| Compound | Symmetry | Functional | Result |
|---|---|---|---|
| Ag<sub>2</sub>LiMg<sub>3</sub> | P4/mmm, #123 | PBEsol+D3(BJ) | calculated E<sub>g</sub> 0.0 eV |
| Ag<sub>2</sub>LiCl<sub>3</sub> | Fmmm, #69 | r²SCAN | strong optical absorption onset E<sub>onset</sub> at 10 μm⁻¹ 4.007 eV; spectral reflectance at 589 nm 12.08 %; refractive index n (λ = 589 nm) 2.065; k (589 nm) 0.000; refractive index n (λ = 193 nm) 2.054; k (193 nm) 0.736 |